First-principles data

* K8Ba4Y4Se11SI3Br in P21/m, no. 11: HSE06 calculated min. direct gap 2.74 eV
* Sn(NH3)Br2 in Cm: HSE06 calculated min. direct gap 3.32 eV
* InSbO4 in I41md: HSE06 calculated min. direct gap 2.21 eV
* RaTe3 in P-421m, no. 113: HSE06 calculated min. direct gap 1.60 eV